When alpha-Si3N4 (P31c) is calculated with HSE06, the formation energy per atom is -1.19 eV/atom. Measurements on it find a formation enthalpy of -828.9 kJ/mol, or -1.227 eV/atom (α). When In7AlO12 (P21/c) (no spin) is calculated with r2SCAN, the formation energy per atom is -1.99 eV/atom. When Cd3InS4 (I-42m) is calculated with PBEsol, the formation energy per atom is -0.52 eV/atom. When ThVO4Br (P-1) is calculated with r2SCAN+rVV10, the formation energy per atom is -3.04 eV/atom. We ran r2SCAN+U on CuCo2O4 (I41/amd) and found that its formation energy per atom is -1.10 eV/atom. When Cu20Ge3Si3 (R3m) is calculated with r2SCAN, the formation energy per atom is 0.02 eV/atom. When PbTi3O7 (P21/m) is calculated with HSE06, the formation energy per atom is -2.79 eV/atom. We ran r2SCAN+rVV10 on HgCd3As2Br2 (P2/m) and found that its formation energy per atom is -0.45 eV/atom. We ran r2SCAN+rVV10 on Cs2InGaTe4 (Cc) and found that its formation energy per atom is -0.91 eV/atom. We ran r2SCAN on Mn3FeNi6 (Cm) and found that its formation energy per atom is -0.16 eV/atom. When SnSb4As3 (R3m) is calculated with r2SCAN, the formation energy per atom is 0.01 eV/atom. We ran r2SCAN on CsAl(CN2)2 (P4122) and found that its formation energy per atom is -0.64 eV/atom.